[DFT-r2SCAN] monoclinic β polymorph of Ga2O3 (C2/m) with Ga-site P doping (site fraction 4.17%, dopant density 1.6×10²¹/cm³), periodic array of neutral dopants, site beside 4 O, at the undoped r2SCAN lattice, second-lowest competing form, site symmetry m (remark: not checked against measurements): energy relative to the preferred form with site symmetry m = 0.26 eV, mean nearest-neighbor distance of P = 1.982 Å, shortest nearest-neighbor distance of P = 1.593 Å, longest nearest-neighbor distance of P = 3.085 Å, displacement of P from the lattice site = 1.10 Å
[DFT-r2SCAN] Zn-site-doped InGaZnO4 (R3m, Sb/(Sb + Zn) = 6.25 at.%, N_Sb = 7.7×10²⁰ cm⁻³), crystal with Ga and Zn in separate layers, periodic array of neutral dopants, at the undoped r2SCAN lattice, a competing form, site symmetry 1 (remark: not checked against measurements): energy relative to the preferred form with site symmetry m = 0.02 eV, mean nearest-neighbor distance of Sb = 2.141 Å, shortest nearest-neighbor distance of Sb = 2.062 Å, longest nearest-neighbor distance of Sb = 2.318 Å, displacement of Sb from the lattice site = 0.19 Å